Computed values

ordered In0.5Al0.5Sb in P3m1, #156, -1% biaxial strain in the (0001) plane | HSE06 hybrid DFT | theoretical energy band gap: 1.04 eV
wurtzite zinc telluride | DFT-LDA | frequency of the lowest Γ-point optical mode (negative values denote imaginary frequencies): 42.60 cm-1 | average ε_∞: 8.820; vs expt.: ZnTe (zincblende, F-43m): electronic permittivity 7.3